r2SCAN molecular dynamics gives the recoil ejection of I from the surface of H-terminated Si(111) (initially one H per surface Si) with 2.6 H atoms per nm² replaced by I (outward normal impulse on an outermost iodine atom bound to 1 surface silicon atom, recoil energy 4.287 eV, one trajectory in a 1.15 nm² simulation cell at 0 K) a kinetic energy of the I along the normal (at 20.59 fs) of 3.60 eV, a kinetic energy of the I along the normal (at 44.79 fs) of 2.54 eV, a kinetic energy of the I along the normal (at 73.39 fs) of 1.58 eV, a kinetic energy of the I along the normal (at 108.59 fs) of 0.86 eV and a kinetic energy of the I along the normal (at 159.19 fs) of 0.56 eV.